The (112) surface of MnAl3 (P42/mnm) was studied in r²SCAN (remark: perhaps lowered by a distortion), where its surface formation energy equals 1.45 J m-2.
Within r²SCAN, the (14-50) surface of KAsF6 (R-3) is found to have a surface formation energy of 0.14 J m-2.
the (201) P<sub>4</sub>Se<sub>5</sub> surface (Pna2<sub>1</sub>) was studied in r2SCAN+D4, where its surface formation energy equals 0.14 J m-2.
Within r²SCAN, the (210) Ba<sub>2</sub>Ti<sub>5</sub>O<sub>9</sub> surface (P4/mmm) is found to have a surface formation energy of 1.26 J m-2.
Within r2SCAN+rVV10, the (112) Mg<sub>2</sub>SnSiN<sub>4</sub> surface (I-42m) (remark: may be polar) is found to have a surface formation energy of 2.57 J m-2.
the (110) Mn<sub>24</sub>Al<sub>5</sub> surface (I-43m) was studied in r²SCAN, where its surface formation energy equals 1.56 J m-2.
the (11-22) Y<sub>3</sub>CuGeSe<sub>7</sub> surface (P6<sub>3</sub>) was studied in r²SCAN, where its surface formation energy equals 0.60 J m-2.
Within r²SCAN, the (111) Mg<sub>5</sub>In<sub>3</sub> surface (Fmmm) is found to have a surface formation energy of 0.69 J m-2.
the (10-1) Tl<sub>3</sub>S<sub>2</sub> surface (Pm) was studied in r2SCAN+rVV10, where its surface formation energy equals 0.29 J m-2.
Within r²SCAN, the (012) surface of CaHoV2O6 (Pc) is found to have a surface formation energy of 1.46 J m-2.
the (01-18) ZnInSbSe surface (R3m) was studied in r2SCAN+rVV10, where its surface formation energy equals 0.42 J m-2.
the (0001) Ca(SH)<sub>2</sub> surface (P-3m1) was studied in r²SCAN, where its surface formation energy equals 0.06 J m-2.
Within r²SCAN, the (110) Co<sub>2</sub>AlSi surface (Fm-3m) is found to have a surface formation energy of 1.95 J m-2.
the (100) Mg<sub>2</sub>Ni<sub>7</sub> surface (C2/m) was studied in r²SCAN, where its surface formation energy equals 1.98 J m-2.
The (0001) surface of Ag6SbF12 (R-3) was studied in r²SCAN, where its surface formation energy equals 0.18 J m-2.
Within r2SCAN+rVV10, a (100) slab of suolunite (Ca<sub>2</sub>Si<sub>2</sub>O<sub>5</sub>(OH)<sub>2</sub>·H<sub>2</sub>O) (Fdd2) (remark: perhaps lowered by a distortion) is found to have a surface formation energy of 0.88 J m-2.
the (01-15) ZrNb<sub>7</sub> surface (R-3m) was studied in r²SCAN, where its surface formation energy equals 2.24 J m-2.
Within r²SCAN, the (130) MgRhGe<sub>2</sub> surface (Cmcm) is found to have a surface formation energy of 1.02 J m-2.
the (20-21) ThCo<sub>2</sub>H<sub>6</sub> surface (P6/mmm) was studied in r²SCAN, where its surface formation energy equals 1.25 J m-2.
Within r2SCAN+rVV10, the (121) Li<sub>4</sub>Sr<sub>3</sub>P<sub>4</sub> surface (Immm) is found to have a surface formation energy of 0.91 J m-2.
Within r2SCAN+rVV10, the (110) surface of PaCl5 (C2/c) is found to have a surface formation energy of 0.08 J m-2.
Within r²SCAN, the (102) ThCr2Si2-type LaCo<sub>2</sub>Si<sub>2</sub> surface is found to have a surface formation energy of 1.56 J m-2.
the (10-1) NaAu<sub>3</sub>O<sub>4</sub> surface (C2/m) was studied in r²SCAN, where its surface formation energy equals 0.16 J m-2.
the (11-20) Rb<sub>2</sub>LiAlH<sub>6</sub> surface (P-3m1) was studied in r²SCAN, where its surface formation energy equals 0.36 J m-2.
The (013) surface of Fe3GaAl2 (Pmmm) was studied in r²SCAN, where its surface formation energy equals 1.83 J m-2.
the (001) TmTiGe surface (P4/nmm) was studied in r²SCAN, where its surface formation energy equals 0.91 J m-2.
the (11-24) DyZnGa surface (P6<sub>3</sub>/mmc) was studied in r²SCAN, where its surface formation energy equals 1.34 J m-2.
the (112) Cu<sub>13</sub>Ga<sub>2</sub> surface (P-1) was studied in r²SCAN, where its surface formation energy equals 1.42 J m-2.
the (100) sulvanite-type Cu<sub>3</sub>NbS<sub>4</sub> surface was studied in r2SCAN+rVV10 (remark: may be polar), where its surface formation energy equals 0.84 J m-2.
Within r²SCAN, the (111) Ti<sub>2</sub>Ni surface (Fd-3m) is found to have a surface formation energy of 2.15 J m-2.
Within r²SCAN, the (001) KNaZn<sub>3</sub>O<sub>4</sub> surface (Cm) (remark: may be polar) is found to have a surface formation energy of 1.11 J m-2.
Within r²SCAN, the (210) A15 Mo<sub>3</sub>Sn surface (Pm-3n) is found to have a surface formation energy of 2.35 J m-2.